Relaxed structures from a DFT study of the aqueous equilibrium [Ga(NH2OH)2(H2O)4]³⁺ + NH2OH ⇌ [Ga(NH2OH)3(H2O)3]³⁺ + H2O; ligand, in any protonation state: hydroxylamine

They can include metastable forms and fragments. Learned potentials proposed many of the starting structures.

A dissolved species (1 Ga, 15 H, 3 N and 6 O atoms, charge +3, singlet), relaxed in B3LYP-D4 in a continuum of water:
25
pbc="F F F"
Ga 0.328 -0.213 0.462
N -2.031 -1.272 -0.738
O -1.61 -0.485 0.327
H -2.271 -2.223 -0.416
H -2.868 -0.857 -1.173
N 1.014 0.128 -2.284
O 0.653 -0.849 -1.364
H 0.774 1.074 -1.921
H 0.516 -0.026 -3.174
N -1.069 2.21 -0.1
O 0.21 1.665 -0.094
H -1.191 2.858 0.693
H -1.225 2.736 -0.974
O 0.67 -2.148 0.989
O 2.294 0.2 0.797
O -0.021 0.152 2.441
H -1.278 -1.344 -1.454
H 2.028 0.095 -2.471
H -1.783 1.455 -0.029
H 1.405 -2.598 0.537
H 0.776 -2.325 1.94
H 2.5 1.087 1.141
H 2.776 -0.433 1.357
H 0.357 0.979 2.79
H -0.954 0.136 2.717

A dissolved species (1 Ga, 15 H, 3 N and 6 O atoms, charge +3, singlet), relaxed in B3LYP-D4 in a continuum of water:
25
pbc="F F F"
Ga 0.321 -0.142 0.534
N -1.916 -1.3 -0.805
O -1.59 -0.51 0.292
H -2.726 -0.897 -1.3
H -1.111 -1.354 -1.462
N 1.122 0.208 -2.182
O 0.785 -0.78 -1.264
H 2.143 0.239 -2.326
H 0.805 1.139 -1.84
N -1.14 2.226 -0.081
O 0.153 1.718 -0.064
H -1.833 1.452 -0.109
H -1.32 2.796 0.761
O 0.792 -2.021 1.169
O 2.23 0.355 1.043
O -0.186 0.323 2.449
H -2.163 -2.255 -0.504
H 0.672 0.013 -3.089
H -1.271 2.825 -0.91
H 0.128 -2.448 1.738
H 1.01 -2.665 0.472
H 2.917 -0.291 0.803
H 2.54 1.222 0.725
H -0.904 -0.197 2.852
H 0.541 0.344 3.096

A dissolved species (1 Ga, 15 H, 3 N and 6 O atoms, charge +3, singlet), relaxed in B3LYP-D4 in a continuum of water:
25
pbc="F F F"
Ga -0.31 -0.386 -0.127
N 1.989 1.048 -1.084
O 0.691 0.69 -1.416
H 2.028 2.009 -0.708
H 2.589 1.005 -1.922
N -1.915 1.518 -1.48
O -1.959 0.25 -0.909
H -2.244 2.236 -0.815
H -2.527 1.542 -2.309
N 1.508 -1.027 2.001
O 1.362 -1.046 0.623
H 1.154 -0.142 2.406
H 2.508 -1.117 2.237
O -1.374 -1.433 1.27
O -0.394 -2.047 -1.306
O -0.294 1.106 1.355
H 2.364 0.395 -0.366
H -0.946 1.757 -1.772
H 1.001 -1.81 2.444
H -2.202 -1.02 1.573
H -1.6 -2.346 1.018
H -0.757 -1.894 -2.196
H 0.447 -2.522 -1.428
H -1.128 1.245 1.835
H 0.01 1.988 1.078

A dissolved species (1 Ga, 15 H, 3 N and 6 O atoms, charge +3, singlet), relaxed in B3LYP-D4 in a continuum of water:
25
pbc="F F F"
Ga -0.208 0.267 0.382
N -2.668 -1.015 -0.193
O -2 -0.318 0.808
H -2.539 -2.034 -0.088
H -2.323 -0.735 -1.132
N 2.663 0.214 0.428
O 1.575 0.918 -0.062
H 2.764 0.338 1.448
H 3.521 0.562 -0.025
N 0.267 0.407 -2.452
O -0.735 0.424 -1.495
H 0.338 -0.519 -2.902
H 1.181 0.635 -2.012
O -0.727 2.174 0.881
O 0.524 -1.68 0.143
O 0.361 0.007 2.329
H 0.281 -2.117 -0.691
H -1.631 2.428 0.625
H 0.197 0.768 2.914
H 0.066 1.107 -3.183
H -3.677 -0.811 -0.136
H -0.137 2.871 0.543
H -0.004 -0.773 2.784
H 0.335 -2.318 0.852
H 2.576 -0.799 0.235

A dissolved species with 12 outer waters (1 Ga, 39 H, 3 N and 18 O atoms, charge +3, singlet), relaxed in B3LYP-D4 in a continuum of water:
61
pbc="F F F"
Ga 0.24 -0.884 0.861
N -1.608 -2.217 -0.906
O -1.559 -1.46 0.264
H -1.83 -3.199 -0.69
H -2.342 -1.804 -1.542
N 1.421 -0.277 -1.707
O 0.99 -1.351 -0.93
H 0.952 0.589 -1.38
H 1.164 -0.459 -2.714
N -1.445 1.297 -0.084
O -0.126 0.976 0.243
H -1.915 1.756 0.73
H -1.426 1.926 -0.919
O 0.757 -2.765 1.389
O 2.01 -0.192 1.555
O -0.514 -0.603 2.71
H -0.686 -2.169 -1.383
H 2.442 -0.162 -1.596
H -1.96 0.427 -0.301
H 1.56 -3.116 0.932
H 0.868 -2.89 2.374
H 2.022 0.788 1.696
H 2.79 -0.396 0.959
H -0.324 0.297 3.106
H -1.516 -0.681 2.72
O 1.509 2.479 1.697
H 1.983 3.244 1.34
H 0.843 2.196 1.021
O 3.952 -0.757 -0.169
H 3.872 -1.732 -0.25
H 4.873 -0.579 0.073
O -3.403 -0.851 -2.482
H -3.992 -0.294 -1.95
H -2.853 -0.221 -3.011
O -3.15 -0.622 2.404
H -3.178 0.358 2.341
H -2.982 -0.933 1.492
O 0.495 -0.81 -4.249
H -0.348 -0.292 -4.219
H 0.224 -1.737 -4.329
O -1.737 0.751 -3.958
H -1.418 1.536 -3.444
H -2.119 1.107 -4.775
O 1.809 3.038 -1.877
H 2.421 2.554 -2.453
H 2.005 2.717 -0.982
O -0.859 2.78 -2.38
H -1.207 3.668 -2.552
H 0.118 2.888 -2.252
O 2.788 -3.254 -0.366
H 2.153 -2.676 -0.855
H 2.9 -4.058 -0.896
O -2.606 2.127 2.345
H -1.821 2.172 2.939
H -3.122 2.93 2.511
O -0.209 1.854 3.684
H 0.034 2 4.611
H 0.501 2.262 3.132
O 0.725 -2.78 4.046
H 0.274 -1.918 3.935
H 1.561 -2.574 4.493
